At the r2SCAN+rVV10 level, perovskite PbTiO3 with 2 Zr for Ti in 8 formula units (one quasi-random cell, stress-free, space group P4mm) (remark: not checked against measurements; functionals give different forms of the perovskite cell) shows a fraction of O character at the top of the valence band of 0.67, a fraction of Pb character at the top of the valence band of 0.32, a CBM Ti fraction of 0.89 and a CBM Zr fraction of 0.07.

According to r2SCAN+rVV10, GdScO₃ (perovskite) (epitaxial (110) film, in-plane biaxial strain of -2%, orthorhombic Pnma) (remark: not checked against measurements; 4f levels left out) has a fraction of O character at the top of the valence band of 0.95, a CBM Sc fraction of 0.80, a CBM Gd fraction of 0.12 and a CBM O fraction of 0.09.